Simulation summary

According to r²SCAN+rVV10+SOC, the (10-10) surface of Sc6RuP2 [P-62m] (18.5 Å film) has an E_vac − E_F of 2.99 eV.
According to PET-OMat-S (machine-learned potential), tetragonal Be1 Ge1 Sb2 [I-42d] has a min. optical phonon freq. at Γ (imag. as negative) of 69.23 cm⁻¹.
At the DFT-PBEsol level, a neutral Co vacancy (next to 8 Co and 4 Cu) in Co5Cu3 [Fmm2] (32-atom cell, Co-rich) shows a defect formation enthalpy ΔH_f of 1.75 eV.
According to HSEsol, the (100) orthorhombic Al5 Ba1 Pd2 surface [Immm] (10.4 Å thick) has a mean density of states in a window of roughly ±0.2 eV centred on E_F of 0.461 states/eV per atom.
According to DFT-PBEsol, Sn substituting for Sb (site 3 of 6) in monoclinic Al5 In1 Sb6 [Pm] (16.7% Sn substitution) has a theoretical largest energy gap near the Fermi level of 0.473 eV and a theoretical electronic gap between occupied and empty levels of 0.000 eV.
At the mBEEF level, V2GaC [P63/mmc] shows a mean density of states in a window of roughly ±0.4 eV centred on E_F of 0.577 states/eV per atom.
According to DFT (r2SCAN), the (001) tetragonal Co1 Ge1 Zr1 surface [P4/nmm] (19.2 Å thick) has a mean density of states in a window of roughly ±0.2 eV centred on E_F of 0.707 states/eV per atom.
At the DFT-PBEsol level, In2Al3P2As3 [Imm2] shows a v_L (polycrystal) of 5.316 km s⁻¹, a shear sound speed (polycrystalline) of 2.917 km s⁻¹ and a θ_D from the mean sound velocity of 336.5 K.
According to rVV10, a sheet of CoI3 [R-3] (1 layer) has a cleaving energy of 0.33 J/m^2.
At the DFT (r2SCAN) level, the (101) tetragonal Au4 Pt1 Y5 surface [P4/mmm] (10.4 Å thick) shows an E_vac − E_F of 3.58 eV.
According to DFT-PBEsol, a (110)-cut slab of Al1 Cu1 Ni1 Ti1 (~8 Å thick, outermost Al replaced by Co) has a mean distance to the closest neighbouring atom of 2.353 Å, a thickness between the outermost atoms of 7.464 Å and a nearest-neighbour distance from a substitution site to the rest of the slab of 2.296 Å.
According to DFT (r2SCAN), orthorhombic Ca1 Cu2 Mg5 [Immm] has a cell length a of 4.186 Å, a unit cell dimension b of 8.164 Å, a unit cell dimension c of 10.10 Å, a volumetric mass density of 2.779 g/cm3, a mean distance to the closest neighbouring atom of 2.725 Å and a mean interatomic distance between copper and its 7 nearest neighbouring atoms of 2.727 Å.
According to r²SCAN+D3(BJ)-ATM, a 2D sheet of P1 S4 Sc1 has an ionization potential (IP) of 6.78 eV.
According to hybrid DFT (HSE06), Ga substituting for Al in rhombohedral Al1 C1 Cr2 [R-3m] (1 out of 7) has a mean density of states in a window of roughly ±0.4 eV centred on E_F of 0.240 states/eV per atom, a spin polarisation of the electronic states near the Fermi level of 11.17 %, a net spin magnetisation per cell of 39.23 Bohr magnetons and a maximum local spin moment of 2.778 Bohr magnetons.
According to BEEF-vdW, Sn substituting for Si in rhombohedral Ge2 Hf1 N8 Si3 [R-3m] (1 out of 6) (remark: doubtful: it includes the strain energy of another functional's geometry) has a substitution energy of 3.65 eV.
At the hybrid DFT (HSE06) level, the (010) orthorhombic Mo2 Nb1 Ta1 surface [Cmm2] (6.9 Å thick) shows an E_vac − E_F of 4.81 eV.
According to r²SCAN+D3(BJ)-ATM, a neutral Pd-on-Zn antisite in RhPdZnGa [P4mm] (32-atom cell, from the pure elements) has a defect formation enthalpy ΔH_f of 0.71 eV.
According to DFT-PBEsol, Si substituting for Se in stannite Cu2ZnGeSe4 [I-42m] (1 out of 16) has a theoretical electronic gap between occupied and empty levels of 0.000 eV.
At the HISS+SOC level, the (100) tetragonal Ba1 Cu1 F1 Se1 surface [P4/nmm] (8.3 Å thick) (remark: doubtful: it includes the strain energy of another functional's geometry) shows an E_surf of 0.48 J/m^2.
At the r²SCAN+rVV10 level, the (11-20) trigonal Ba1 Co1 O6 Os1 surface [P312] (10.2 Å thick) shows a conduction band minimum below the vacuum level of 5.23 eV.
According to DFT-PBEsol, the (100) orthorhombic Au3 Yb1 surface [Pmmn] (4.9 Å thick) (remark: doubtful) has a mean density of states in a window of roughly ±0.2 eV centred on E_F of 2.803 states/eV per atom.
According to HISS+SOC, the (001) surface of MgGaAs [C2] (7.5 Å film) has a mean density of states in a window of roughly ±0.2 eV centred on E_F of 0.050 states/eV per atom.
At the DFT-PBEsol level, Si substituting for C (site 4 of 7) in monoclinic C7 Hf4 Zr3 [Cm] (1 out of 21) (remark: doubtful: the cell isn't fully relaxed) shows a substitution energy of 2.44 eV.
At the r²SCAN+D4 level, a 2D sheet of trigonal As1 Ga1 Si1 Te1 [P3m1] (3-layer) (remark: doubtful) shows an ionization potential (IP) of 5.55 eV.
At the DFT (r2SCAN) level, the (100) orthorhombic As1 Cr1 Te1 surface [Pca2_1] (9.4 Å thick) shows a total magnetic moment per atom of 1.00 μ_B/atom.
According to TASK, a neutral Ca vacancy defect in rhombohedral Ca1 Cs1 N3 O6 [R3] (44 atoms per supercell) has a net spin magnetisation per cell of 2 Bohr magnetons and a maximum local spin moment of 0.194 Bohr magnetons.
At the hybrid DFT (HSE06) level, Tl substituting for Mg in tetragonal Mg2 Pt1 [I4/mcm] (1 out of 16) shows a substitution energy of 0.89 eV.
At the DFT (LDA) level, Cu substituting for Ni (site 5 of 5) in trigonal Co2 Fe3 Ni5 [P3m1] (20% Cu substitution) shows a mean density of states in a window of roughly ±0.4 eV centred on E_F of 1.403 states/eV per atom, a spin polarisation of the electronic states near the Fermi level of -16.60 %, a net spin magnetisation per cell of 10.92 Bohr magnetons and a maximum local spin moment of 2.060 Bohr magnetons.
According to DFT-PBEsol, Hf substituting for Ti in tetragonal Mo5 Ta4 Ti1 [P4/mmm] (1 out of 4) has a substitution energy of 0.21 eV.
At the LC-ωPBE level, rhombohedral Al2 In6 P7 Sb1 [R3m] shows a theoretical largest energy gap near the Fermi level of 4.594 eV and a theoretical electronic gap between occupied and empty levels of 4.594 eV.
According to DFT (r2SCAN), the (110) surface of Au4Al3 [I4/mmm] (9.8 Å film) has a mean density of states in a window of roughly ±0.2 eV centred on E_F of 0.298 states/eV per atom.
According to DFT-PBEsol, Ca2LaFe3O9 [P-3m1] has a total magnetic moment per atom of 0.63 μ_B/atom.